First-principles data

Calculations on one impact of a neutral 15 eV Ar atom on Cl-covered GaN(0001), θ = 0.75 per top Ga atom (θin = 0°, aimed 0.1 Å from the topmost atom, here Cl, along a line 0.13 Å from Cl 2.1 Å above the top and 0.40 Å from Ga in the top level, surface at 0 K) with PBEsol molecular dynamics (remark: not checked against measurements; one trajectory, not a mean) yield a kinetic energy of the scattered Ar of 1.77 eV and a retained energy fraction of reflected Ar of 11.8 %.
Calculations on [Ce(C3H3O4)(OH)(H2O)6]²⁺ + C3H2O4²⁻ = [Ce(C3H2O4)2(H2O)4] + 3 H2O (aqueous) (ligand, in any protonation state: malonate) with PBE0-D3(BJ)/SMD//B3LYP-D4 with no outer waters (remark: the same calculation in ωB97M-V/SMD missed its lab check; the method's mean absolute error on like measurements is 10.0 log units) yield a base-10 logarithm of the binding constant K at 25 °C of 21.4.
With ωB97M-V/C-PCM//B3LYP-D4, we obtain for Si–N bond cleavage by H3PO4 together with H3O⁺ in the silicon nitride cluster model Si(NH2)F2-NHSiH3 in aqueous solution (associative route in 1 M pre-associated etchant with 3 extra explicit solvent waters) (remark: this method missed its lab check; the change with temperature is unreliable; probably overstates the barrier, as another protonated group would leave first; ωB97M-V's Si-N barriers are far below those from measured etch rates) a lg(k/s⁻¹) per bond from Eyring theory at 80 °C and c(preassociated etchant) = 1 mol/L of 5.4 and a lg(k/s⁻¹) per bond from Eyring theory at 160 °C and c(preassociated etchant) = 1 mol/L of 6.9.
Calculations on cuprous iodide (space group #216) ([100] tensile deformation with full transverse and shear relaxation) with RPBE (remark: past the first instability in r2SCAN) yield a tensile stress (true) at 60% extension of 10.9 GPa, a tensile stress (true) at 62.5% extension of 10.9 GPa, a tensile stress (true) at 65% extension of 10.8 GPa, a tensile stress (true) at 67.5% extension of 10.8 GPa and a tensile stress (true) at 70% extension of 10.7 GPa.